DFT results

We ran r²SCAN on Y6InAl2 (Immm) and found that its unscreened Drude plasma energy is 1.33 eV, its minimum principal-axis bare plasma energy ħω_p,min is 1.27 eV, its ħω of the lowest plasmon is 12.53 eV, its LSPR quality factor −ε′/ε″ (λ = 633 nm) is 0.28, its solar-weighted absorptance of an optically thick sample is 44 % and its daylight transmittance of a 10 nm film is 34 %. We ran r²SCAN on LiLaCe2N4 (Cmcm) and found that its energy spacing of the two uppermost valence bands is 0.02 eV. When BaMg9Zn2 (I41/amd) is calculated with r²SCAN, the average Bader volume of Ba is 31.6 Å^3, the average Bader volume of Mg is 15.7 Å^3 and the average Bader volume of Zn is 55.3 Å^3. When Cm2Cl5 (C2/c) is calculated with r²SCAN, the total magnetic moment is 13 μB per formula unit and the magnetic polarization J is 0.86 T.